First-principles data

Q: What does vdW-DF-cx give for hafnium selenide (Hf3Se2) (space group I4/mmm, No. 139)?
A: The depth of the highest occupied state below the vacuum level in an isolated layer is 4.05 eV, the ΔE_vac across an isolated layer is 0.00 eV, the calculated band gap shift of the free-standing single layer relative to the bulk is 0.00 eV, the areal magnetization of an isolated monolayer is 0 μB per nm² and the energy cost of exfoliation per unit area (ΔE_exf) is 35.0 meV/Å^2.